First-principles data

HSE predicts that neutral interstitial Cd in monoclinic CdHg2SeTe2 (Cm) (36-atom cell) has a calculated gap between filled and empty levels of 0.000 eV.
r²SCAN predicts that Ru substituting for Fe (site 1 of 4) in rhombohedral Mn3Fe4 (R3m) (25% Ru) (remark: not the ground state; doubtful: the cells may be in different spin or electronic states, so their differences needn't come from the stated change) has a density of states within about 0.4 eV of the Fermi level of 0.861 states/eV per atom.
LDA gives a (110) surface slab of IrCo2Al (about 7 Å thick, with Ag for the outermost Al) a work function of 4.98 eV.
LDA gives monoclinic ZnIn6P5As2 (C2) (far pair) (remark: doubtful: it includes the strain energy of another functional's geometry) an interaction energy of the pair (negative for attraction) of 0.050 eV.
LDA gives a (11-20) surface slab of PdTe (palladium monotelluride) (about 10 Å thick) a density of states within about 0.2 eV of the Fermi level of 0.595 states/eV per atom.
PET-MAD-S 1.6 (machine-learned potential) predicts that trigonal HfTi3C2As2 (P3m1) has a bulk modulus of 159 GPa.
MGGAC predicts that In substituting for Pd in tetragonal PdNiGe (P4/nmm) (25% In) has a density of states within about 0.4 eV of the Fermi level of 0.462 states/eV per atom.
BLYP gives a (010)-oriented surface of monoclinic Mg2AgInSe4 (Cm) (4.3 Å film) an electron affinity of 3.36 eV.
HSE gives a (001) surface slab of LuVO4 (lutetium vanadate) (about 8 Å thick (on the ordered crystal's own axes), with S for the outermost O) a calculated band gap of 1.93 eV.
HSE predicts that a (100)-oriented surface of orthorhombic YGe (Pnma) (15.8 Å film) has a work function of 2.30 eV.
HSE gives a (11-20)-oriented surface of hexagonal LaLuO3 (lanthanum lutetium oxide) (P63/mmc) (7.6 Å film) a mean distance to the nearest neighbour of 2.168 Å, a distance between the film's outermost nuclei of 5.760 Å and a shortest distance between two atoms of 2.036 Å.
HSE gives a (11-20)-oriented surface of trigonal SrRuNiO6 (P312) (7.5 Å film) (remark: doubtful: this k-mesh is coarse for a metal) an electron affinity of 6.19 eV.
r2SCAN+D3(BJ)-ATM+SOC gives a neutral Zr vacancy (site 1 of 4) in triclinic Zr4VCN4 (P1) (30-atom cell, from the pure elements) (remark: doubtful: it includes the strain energy of another functional's geometry) a formation energy of 3.29 eV.
HSE12 gives alpha-Sn (Fd-3m) a density of states within about 0.4 eV of the Fermi level of 0.029 states/eV per atom.
HISS predicts that a neutral Hf interstitial in HfZr2Pd (P4/mmm) (32-atom cell) has a density of states within about 0.4 eV of the Fermi level of 0.730 states/eV per atom.
LDA predicts that Au substituting for Hg (site 1 of 2) in MgCd3Hg2S6 (Cm) (1 in 6) (remark: doubtful: the moment doesn't fit the electron count, so bands are partly filled on this k-mesh) has a net spin moment of the cell of 0.611 μB and a largest spin moment on one atom of 0.127 μB.
r2SCAN+rVV10 predicts that Cu substituting for Zn (site 1 of 2) in orthorhombic Mg3CdZn2O6 (Pmm2) (1 in 8) has a net spin moment of the cell of 1 μB and a largest spin moment on one atom of 0.676 μB.
GGA-PBEsol gives orthorhombic Rh8FeCo (Cmmm) a density of states within about 0.4 eV of the Fermi level of 1.341 states/eV per atom, a spin polarisation near the Fermi level of 1.98 %, a largest spin moment on one atom of 2.556 μB and an energy of mixing from Rh4Co and Rh4Fe in the I4/mmm structure of -7.116 meV/atom.
LDA gives a (001)-oriented surface of rock-salt zirconium(III) nitride (15.9 Å film) (remark: doubtful: it includes the strain energy of another functional's geometry) a surface energy of 1.92 J/m².
PET-OMat-S (machine-learned potential) predicts that hexagonal HfPdNiAl (P63mc) has a volume of 15.8 Å³ per atom.
r²SCAN predicts that Ga substituting for Al in A15 triniobium aluminide (12.5% Ga) has a lattice constant a of 5.179 Å and a change in volume per atom of -0.307 %.
LDA predicts that a (110)-oriented surface of monoclinic AgAsO3 (C2/m) (16.3 Å film) has an electron affinity of 6.21 eV.
PET-OMat-S (machine-learned potential) predicts that tetragonal Cd4SnSe5 (I4/mmm) has a volume of 24.5 Å³ per atom.
r²SCAN gives a neutral Ti vacancy (next to 2 Ag, 7 Cu and 3 Ti) in orthorhombic Ti3AgCu4 (Pmm2) (32-atom cell, from the pure elements) a formation energy of 1.45 eV.